Computed values

| formula | symmetry | case | method | theoretical energy band gap [eV] |
|---|---|---|---|---|
| GeIn2S2Te2 | Pmm2 | at 0.5 GPa | DFT (LDA) | 0.00 |
| VHfSi | #189 | - | WC | 0.00 |
| C18H14O2Se2 | #2 | external pressure of 2 GPa | HSE06+D3(BJ) | 0.96 |
| NiPt6Co4Fe | #25 | - | DFT (PBEsol) | 0.00 |